Formula	Case	Theory	Remark	O K-edge XAS peak cross-section (1st of 2 peaks) [Mb]	Absolute height of the 2nd of 2 peaks in the oxygen K-edge absorption spectrum [Mb]
amorphous InGaZnO4 generated with a cooling rate of 3 K/ps	O atom (neighbours Ga at 1.77 Å (which has 4 O), In at 2.01 Å (5 O)), defect-free, quenched sample 7, 1 eV broadening, energy scale calibrated to ZnO's measured peak	r2SCAN with a full core hole	not checked against measurements; a learned potential made the glass	0.92	0.64